Simulation summary

| Crystal | Space group | System | Method | Volume [Å³ per atom] |
|---|---|---|---|---|
| Th₅Bi₃ | P6₃/mcm | - | r2SCAN+rVV10 | 31.8 |
| AlAsSe3 | P21 | - | r2SCAN+rVV10 | 25.5 |
| Ag16Al7SiB8NS31 | P1 | no spin | B3LYP | 19.2 |
| Sc₂CuGe | P2₁/m | - | r2SCAN meta-GGA | 18.4 |